First-principles data

vdW-DF2 predicts that the (010) Cu5Ni surface [Amm2] (d_slab = 3.8 Å) has a D(E) averaged from about 0.2 eV below to about 0.2 eV above EF of 0.440 states/eV per atom, a degree of spin polarisation around EF of -17.77 % and a maximum atom-resolved spin moment of 0.473 μB.
DFT (PBEsol) predicts that NiSc2As [Amm2] has a D(E) averaged from about 0.2 eV below to about 0.2 eV above EF of 0.665 states/eV per atom, a mean magnitude of the group velocity on the Fermi surface of 2.622 10⁵ m/s, a G_Hill of 64.34 GPa, a Young's modulus (Voigt–Reuss–Hill average) of 161.9 GPa, a polycrystalline Poisson's ratio ν (Hill average) of 0.258 and a longitudinal wave velocity of the polycrystalline aggregate of 6.046 km/s.
r²SCAN+SOC predicts that In3Rh2La3 [P-62m] has a D(E) averaged from about 0.2 eV below to about 0.2 eV above EF of 0.681 states/eV per atom.
r2SCAN meta-GGA predicts that the (0001) CaSr3Ba3 surface [P63/m] (d_slab = 13.7 Å) has a D(E) averaged from about 0.2 eV below to about 0.2 eV above EF of 1.552 states/eV per atom.
HISS predicts that the (110) CoMoVTi surface [F-43m] (d_slab = 8.4 Å) has a D(E) averaged from about 0.2 eV below to about 0.2 eV above EF of 0.476 states/eV per atom.
TM gives the (110) ordered Ba0.75Ca0.25 surface [P4/mmm] (d_slab = 10.1 Å) a D(E) averaged from about 0.2 eV below to about 0.2 eV above EF of 1.645 states/eV per atom.
vdW-DF-cx gives a (0001)-cut slab of Ga2Mn2Si (about 10 Å thick, orientation given in the ordered crystal's axes, with aluminum in place of the outermost gallium) a D(E) averaged from about 0.2 eV below to about 0.2 eV above EF of 0.605 states/eV per atom, a degree of spin polarisation around EF of 29.55 % and a maximum atom-resolved spin moment of 2.730 μB.
rev-vdW-DF2 predicts that Cu2Mg2Ca [C2/m] has a D(E) averaged from about 0.2 eV below to about 0.2 eV above EF of 0.421 states/eV per atom.
HSE06 hybrid DFT gives Cu2NpGe2 [I4/mmm] a D(E) averaged from about 0.2 eV below to about 0.2 eV above EF of 0.494 states/eV per atom, a degree of spin polarisation around EF of 67.52 % and a maximum atom-resolved spin moment of 3.561 μB. Experimentally, Cu2NpGe2 (I4/mmm) has an ordered moment of 1.2 μB (ThCr2Si2 type, for Np).
rMS-RPBEl predicts that the (001) Ti6C2O surface [P42/mnm] (d_slab = 9.2 Å) has a D(E) averaged from about 0.2 eV below to about 0.2 eV above EF of 0.788 states/eV per atom.
r²SCAN+SOC predicts that the (110) In3Te surface [P4/mmm] (d_slab = 13.9 Å) has a D(E) averaged from about 0.2 eV below to about 0.2 eV above EF of 0.352 states/eV per atom.
DFT (PBEsol) gives the (11-20) surface of Rb4PtAs2 [R-3m] (14.5 Å film) a D(E) averaged from about 0.2 eV below to about 0.2 eV above EF of 0.931 states/eV per atom.
HISS predicts that CuZrLa [Cmcm] has a D(E) averaged from about 0.2 eV below to about 0.2 eV above EF of 0.762 states/eV per atom.
r2SCAN meta-GGA predicts that the (100) Zn5Zr2Sc surface [I4/mmm] (d_slab = 8.9 Å) has a D(E) averaged from about 0.2 eV below to about 0.2 eV above EF of 0.694 states/eV per atom.
r2SCAN meta-GGA predicts that the (100) surface of Zr2TiGa2 [P4/mbm] (10.5 Å film) has a D(E) averaged from about 0.2 eV below to about 0.2 eV above EF of 0.610 states/eV per atom, a degree of spin polarisation around EF of 15.11 % and a maximum atom-resolved spin moment of 1.276 μB.
HISS predicts that a (100) film of Ag2Sn (about 7 Å thick, with Zr for the outermost Sn) (remark: doubtful) has a D(E) averaged from about 0.2 eV below to about 0.2 eV above EF of 0.448 states/eV per atom.